Calculated properties

r2SCAN+rVV10 gives an inhibitor layer of HCOOH (bound by HCOOH → CHO2* + ½ H2) on bare Cu(111) (1.48 nm² cell) (remark: this method missed its lab check on layers' densities and losses) a reaction energy per added molecule (from 4.7 to 5.4 per nm²) of -0.86 eV, a reaction energy per added molecule (from 5.4 to 6.1 per nm²) of -0.83 eV, a reaction energy per added molecule (from 6.1 to 6.7 per nm²) of -0.60 eV and a reaction energy per added molecule (from 6.7 to 7.4 per nm²) of -0.13 eV.